Calculated properties

[r2SCAN+rVV10] C20H18I2N2O6Pd (P-1, #2): electron mass (at 9° from a) = 1.5 m_e, electron mass (at 19° from b) = 5.8 m_e, electron mass (at 5° from the normal to the ab plane) = 37 m_e
[r2SCAN] SrCaU2O8 (R-3m): electron mass (in the ab plane) = 2.7 m_e
[r2SCAN] Au2CuF6 (C2/c, #15): electron mass (at 8° from a) = 2.3 m_e, electron mass (along b) = 17 m_e, electron mass (at 8° from the normal to the ab plane) = 18 m_e
[r2SCAN+rVV10] C14H12ClNO3 (P-1, #2): electron mass (at 17° from [101]) = 2.5 m_e, electron mass (at 9° from [110]) = 7.5 m_e, electron mass (at 19° from [1−1−1]) = 34 m_e